DFT results

amorphous InGaZnO_x (In/Ga/Zn molar ratio 2/3/1), Ga atom (bonded to 5 O; 3.27 Å from the defect) at interstitial H (charge -1; as H on metal; nearest metals Ga at 1.9 Å, In at 1.9 Å, Ga at 3.0 Å, Ga at 3.2 Å and Ga at 3.3 Å)
functional: r²SCAN
remark: not checked against measurements; a learned potential made the glass; usually not the lowest form at this charge; without the cell's charged background, about 0.2 eV higher per unit of positive charge; with the core hole its sign may differ
Ga 1s BE shift (initial state only) vs. mean Ga BE of the defect-free film: -0.08 eV
ΔEB(Ga 1s, initial state) with respect to the same site in the defect-free cell: 0.00 eV

Ga-Zn-O in the amorphous phase (Ga:Zn at. ratio 5:1), Ga atom (bonded to 5 O; 3.26 Å from the defect) at an O vacancy holding two H (charge 0; as two H on metals; the missing O was bonded to 3 Ga; nearest metals Ga at 1.8 Å, Ga at 2.1 Å, Ga at 2.2 Å, Ga at 3.1 Å and Zn at 3.4 Å)
functional: r²SCAN
remark: not checked against measurements; a learned potential made the glass; with the core hole its sign may differ
Ga 1s BE shift (initial state only) vs. mean Ga BE of the defect-free film: 0.11 eV
ΔEB(Ga 1s, initial state) with respect to the same site in the defect-free cell: 0.03 eV

amorphous Ga-Zn oxide (Ga:Zn = 2:1), Ga atom (bonded to 5 O; 3.65 Å from the defect) at an O vacancy holding one H (charge +1; as H on metal; the missing O was bonded to 3 Ga; nearest metals Ga at 1.8 Å, Ga at 1.9 Å, Ga at 2.8 Å, Ga at 3.5 Å and Ga at 3.7 Å)
functional: r²SCAN
remark: not checked against measurements; a learned potential made the glass; includes a lasting rearrangement of the glass; without the cell's charged background, about 0.2 eV higher per unit of positive charge; with the core hole its sign may differ
Ga 1s BE shift (initial state only) vs. mean Ga BE of the defect-free film: -0.16 eV
ΔEB(Ga 1s, initial state) with respect to the same site in the defect-free cell: 0.22 eV

Ga2O3 in the amorphous phase, Ga atom (bonded to 4 O; 2.91 Å from the defect) at interstitial H (charge -1; as a hydroxyl; nearest metals Ga at 2.5 Å, Ga at 2.5 Å, Ga at 2.8 Å, Ga at 2.9 Å and Ga at 3.1 Å)
functional: r²SCAN
remark: not checked against measurements; a learned potential made the glass; metals trap two of the electrons; without the cell's charged background, about 0.2 eV higher per unit of positive charge; with the core hole its sign may differ
Ga 1s BE shift (initial state only) vs. mean Ga BE of the defect-free film: -0.28 eV
ΔEB(Ga 1s, initial state) with respect to the same site in the defect-free cell: -0.11 eV